{"formula": "4H-carborundum", "sg": "P6₃mc, hexagonal", "case": "(Ti(Si) + Mg(Si)) complex, both defects at cubic (k) sites of the Si sublattice, net magnetic moment 2 μB when the charge is 0 and 1 μB when it is -1", "xc": "HISS", "remark": "the spin is unsure", "mass-weighted displacement ΔQ between the charge states (0/-1) [amu^½ Å]": 0.83, "largest displacement of an atom between the charge states (0/-1) [Å]": 0.08}
{"formula": "θ-aluminium oxide", "sg": "C2/m, monoclinic", "case": "Mg(Al) defect, 6-fold O-coordinated Al site, mean distance 1.93 Å, total magnetic moment 2 μB for q = +1 and 1 μB for q = 0", "xc": "HSE06", "mass-weighted displacement ΔQ between the charge states (+1/0) [amu^½ Å]": 1.58, "largest displacement of an atom between the charge states (+1/0) [Å]": 0.17}
{"formula": "monoclinic hafnium dioxide", "case": "(Vac(O) + Vac(Hf)) complex, 3-fold Hf-coordinated O site, mean distance 2.08 Å, total magnetic moment 1 μB for q = +1 and 0 μB for q = 0", "xc": "HSE06", "mass-weighted displacement ΔQ between the charge states (+1/0) [amu^½ Å]": 4.76, "largest displacement of an atom between the charge states (+1/0) [Å]": 0.44}
{"formula": "elemental silicon-I", "case": "(Te(Si) + Sb(Si)) complex, overall spin moment 0 μB when the defect charge is +3, 1 μB when it is +2", "xc": "HSE06", "remark": "the pair isn't bound at some charges", "mass-weighted displacement ΔQ between the charge states (+3/+2) [amu^½ Å]": 3.25, "largest displacement of an atom between the charge states (+3/+2) [Å]": 0.28}
{"formula": "alpha-quartz SiO2", "sg": "P3221", "case": "P on Si's site next to interstitial H, net spin 1 μB at charge -1 and 0 μB at charge -2, in a metastable form at charge -2", "xc": "HSE06", "remark": "one charge is never the lowest (negative U); the pair isn't bound at some charges", "mass-weighted displacement ΔQ between the charge states (-1/-2) [amu^½ Å]": 6.06, "largest displacement of an atom between the charge states (-1/-2) [Å]": 0.81}
{"formula": "rutile TiO2", "sg": "P42/mnm", "case": "Pd on Ti's site, net spin 0 μB at charge 0 and 1 μB at charge -1", "xc": "r2SCAN", "remark": "depends on the cell's size", "mass-weighted displacement ΔQ between the charge states (0/-1) [amu^½ Å]": 1.68, "largest displacement of an atom between the charge states (0/-1) [Å]": 0.11}
{"formula": "β-Si3N4", "sg": "P63/m", "case": "Hf on Si's site next to interstitial O, net spin 1 μB at charge -1 and 0 μB at charge -2, in a metastable form at charge -1", "xc": "r2SCAN", "remark": "one charge is never the lowest (negative U)", "mass-weighted displacement ΔQ between the charge states (-1/-2) [amu^½ Å]": 1.40, "largest displacement of an atom between the charge states (-1/-2) [Å]": 0.11}
{"formula": "baddeleyite (zirconium oxide)", "case": "Cl(O) defect, O site in a shell of 3 Zr, mean radius 2.09 Å, charge states +3 and +2 with net moments of 0 μB and 1 μB respectively, the +2 state being metastable", "xc": "DD-r²SCAN", "remark": "it has rearranged away from the named sites; the same atoms are lower as another defect; one charge is never the lowest (negative U)", "mass-weighted displacement ΔQ between the charge states (+3/+2) [amu^½ Å]": 5.68, "largest displacement of an atom between the charge states (+3/+2) [Å]": 0.76}